First-principles data

## tetragonal Mg-Ta-Ir compound Mg3TaIr4 (space group P4/mmm, #123)
PBEsol+SOC results
density of states within about 0.2 eV of the Fermi level: 0.206 states/eV per atom

## tetragonal SrAg2P4 (strontium silver phosphide) (space group I4/mmm, #139), keeping the SrPd2P4 lattice
HSE06 results
density of states within about 0.2 eV of the Fermi level: 0.299 states/eV per atom

## hexagonal Sr2NiCuSb2 (strontium nickel copper antimonide) (space group P-6m2, #187)
HISS+SOC results
density of states within about 0.2 eV of the Fermi level: 0.203 states/eV per atom

## hexagonal YMoC2 (yttrium molybdenum carbide) (space group P63/mmc, #194)
HSE06 results
density of states within about 0.2 eV of the Fermi level: 0.346 states/eV per atom
shear modulus (Hill average): 130.1 GPa
Young's modulus (Hill average): 330.1 GPa
elastic constant C11: 420.5 GPa
elastic constant C12: 143.6 GPa
elastic constant C13: 144.7 GPa

## Al4NAs3 (space group Amm2), +1.5% biaxial strain in the (001) plane, other dimensions held
r2SCAN+D4 results
remark: doubtful: the average over energy may be far from the value at the Fermi level itself, and can even change the other way
density of states within about 0.2 eV of the Fermi level: 0.079 states/eV per atom

## tetragonal Sr-Cd-Ag-Sn compound SrCdAgSn2 (space group I-4m2, #119)
r2SCAN results
density of states within about 0.2 eV of the Fermi level: 0.211 states/eV per atom
Drude plasma energy (mean over directions): 4.298 eV
Drude plasma energy (in the basal plane): 4.541 eV
Drude plasma energy (along c): 3.767 eV
resistivity times mean free path, ρλ (mean over directions): 25.62 10⁻¹⁶ Ω m²
resistivity times mean free path, ρλ (in the basal plane): 23.50 10⁻¹⁶ Ω m²

## hexagonal Sc-Rh-In compound Sc3Rh2In3 (space group P-62m, #189)
TM results
density of states within about 0.2 eV of the Fermi level: 0.656 states/eV per atom

## orthorhombic TaIr2B4 (tantalum iridium boride) (space group Immm, #71)
r2SCAN results
density of states within about 0.2 eV of the Fermi level: 0.174 states/eV per atom